DFT results

| formula | symmetry | case | method | remark | surface energy per unit area [J/m^2] |
|---|---|---|---|---|---|
| Y2Sc2CSn2 | I4/mmm | (100) surface, 11.2 Å film | r²SCAN | - | 1.5 |
| alpha-thorium tetrachloride(101) surface | - | film thickness 11.5 Å | GGA-PBEsol | - | 0.1 |
| Ca1 Ge2 Mn1 Pd1(100) surface | I-4m2 | film thickness 8.3 Å | MS0 | doubtful: it includes the strain energy of another functional's geometry | 1.2 |
| Cu2InAlS2Se2 | C2 | (100) surface, 11.0 Å film | MACE-MPA-0 (machine-learned potential) | - | 0.8 |
| Ga5 Mn2(100) surface | P4/mbm | film thickness 13.0 Å | r²SCAN | doubtful: it includes the strain energy of another functional's geometry | 1.1 |
| Al1 Ni6 Ti5(001) surface | Immm | film thickness 17.9 Å | GGA-PBEsol | - | 2.1 |
| Hf1 Pd2 Pt1(001) surface | Cmcm | film thickness 4.6 Å | HSE | doubtful: it includes the strain energy of another functional's geometry | 1.7 |
| Al1 Mo1 Ni1 Ta1(110) surface | F-43m | film thickness 8.7 Å | GGA-PBEsol | - | 2.3 |
| Co1 Fe6(11-20) surface | R-3 | film thickness 15.7 Å | EAM (force field) | - | 1.7 |
| Zr3NO | R-3 | (0001) surface, 20.8 Å film | r²SCAN | - | 1.8 |
| I1 O6 Rh1 Sr1(11-20) surface | P312 | film thickness 5.2 Å | HSE | - | 1.0 |
| cadmium cyanamide (CdCN2) | R-3m | (11-20) face, film thickness 8.8 Å | GGA-PBEsol | - | 0.5 |